| formula | system | functional | remark | result |
|---|---|---|---|---|
| adsorbed CH3CHNCH3 on Al-terminated θ-CuAl2(001) | - | rev-vdW-DF2 | this method missed its lab check | adsorption energy (negative if bound) -2.16 eV; formation energy (against CH4(g), NH3(g) and H2(g)) 1.30 eV |
| decomposition of surface-bound Si2H6 to surface-bound SiH3SiH2 and H on Ru(0001) with 5.9 coadsorbed O atoms per nm² | slab cell with a surface area of 1.02 nm² | rev-vdW-DF2 | this method missed its lab check on clean surfaces' barriers | energy of the transition state relative to the gas-phase reactant -3.93 eV |
| silicon (100) surface in the 2×1 reconstruction with one fluorine atom at each end of every dimer | etch step (*Si)2(*SiF)CF + F2(g) → (*Si)2CF2 + *SiF2 (F2 breaking the C-Si dimer bond; C in place of the reacting Si atom), A_cell = 1.18 nm² | HSE06-D3(BJ)//r2SCAN+rVV10 | its k-points omit Γ, so the gap may be too wide | computed gap of the thin slab with its surface states (before the step) 1.84 eV; highest occupied level of the slab (before the step, relative to vacuum) -7.12 eV; lowest unoccupied level of the slab (before the step, relative to vacuum) -5.28 eV; computed gap of the thin slab with its surface states (after the step, with any gaseous product gone) 1.92 eV; highest occupied level of the slab (after the step, with any gaseous product gone, relative to vacuum) -7.16 eV; lowest unoccupied level of the slab (after the step, with any gaseous product gone, relative to vacuum) -5.25 eV |
| SiO2 on the (110) surface of Si0.75Ge0.25 constrained in plane to the silicon lattice | Si dangling bond (backed by two Si and one Ge) (charge 0; spin moment 1 μB; 0.9 Å into the Si0.75Ge0.25 from the interface; nearest its centre are Si at 0.0 Å, Si at 2.3 Å and Si at 2.3 Å) in a stack | PBEsol on HSE06 geometries | atoms' shifts narrowly missed their lab check; one small model of the interface | initial-state Si 2p binding-energy shift caused by the defect (mean over 2 atoms 3.6 Å from the defect's centre) -0.01 eV; initial-state Si 2p binding-energy shift caused by the defect (mean over 2 atoms 3.7 Å from the defect's centre) 0.01 eV; initial-state O 1s binding-energy shift caused by the defect (mean over 3 atoms 3.8 Å from the defect's centre) -0.01 eV; initial-state Si 2p binding-energy shift caused by the defect (mean over 2 atoms 3.8 Å from the defect's centre) 0.01 eV |